At the WC level, Au(Cu) (site 1 of 4) in Sn3Cu10 in P6_3/m (1 in 20) shows a density of states within about 0.4 eV of the Fermi level of 0.228 states/eV per atom.
At the r2SCAN+D3(BJ) level, Pb(Nb) in 1T-niobium ditelluride in P-3m1 (25% Pb) shows a lattice constant a of 3.959 Å, a lattice constant c of 6.506 Å, a mean distance from the doped site to its 6 nearest neighbours of 3.023 Å and a change in volume per atom of 9.303 %.